Calculated properties

[AM05] ordered Hf0.5Zr0.5N (I4_1/amd, no. 141): cell volume per atom = 11.6 Å³ per atom
[SCAN] Ta2Nb3HfC6 (tantalum niobium hafnium carbide) (P3m1, no. 156), on the lattice of Ta2Nb3VC6: calculated band gap = 0.00 eV
[vdW-DF-cx] KCdF2Br (P4/mmm, no. 123): cell volume per atom = 21.9 Å³ per atom
[GGA-PBEsol] YMn2Cu (R3m), on the lattice of YMn2Zn (remark: doubtful; without LO-TO splitting): ω_max(Γ) = 296 cm^-1
[rVV10] As4Te3SeCl4 (P1, no. 1): density ρ = 4.559 g/cc, average distance from each atom to its closest neighbor = 2.729 angstrom, a = 7.189 angstrom, cell parameter along the b axis = 7.500 angstrom, c-axis lattice parameter = 7.814 angstrom, mean interatomic distance between selenium and its 3 nearest neighbouring atoms = 2.626 angstrom
[HSE] Li2MgZnH6 (lithium magnesium zinc hydride) (R3, no. 146), at 12 GPa: calculated minimum vertical band gap = 4.689 eV
[HSE] Ba2SrTiSn2O9 (P-3m1, no. 164): stiffness matrix element C33 = 311.9 GPa, stiffness matrix element C44 = 104.0 GPa, largest normal-mode wavenumber at the simulation cell's Brillouin-zone center = 794.4 cm^-1, Poisson's ratio (Hill) = 0.243, longitudinal wave speed c_L in a polycrystal = 6.872 km/s, speed of sound (shear waves, polycrystal) = 4.006 km/s
[PET-MAD-S 1.6 (machine-learned potential)] Zn2ZrO4 (zinc zirconium oxide) (Pbam, no. 55): cell volume per atom = 11.8 Å³ per atom
[GGA-PBEsol] MoRu3Al2 intermetallic (Cmmm, no. 65): bulk modulus = 248 GPa
[PET-OMAD-S (machine-learned potential)] In2Ga2P3Sb (Cmm2, no. 35): minimum optical phonon frequency ω_min at the Γ point (imaginary modes negative) = 52.33 cm^-1, lattice thermal conductivity (κ_xx + κ_yy + κ_zz)/3 at 300 K = 16.40 W m-1 K-1, direction-averaged lattice contribution to the thermal conductivity at 300 K with every element isotopically pure = 16.61 W m-1 K-1
[HISS] Mo3WO12 (Cm), +2.4% biaxial strain in the (001) plane: calculated band gap = 3.45 eV
[r²SCAN] MoIr5 intermetallic (Cmmm, no. 65), at 4 GPa: calculated band gap = 0.00 eV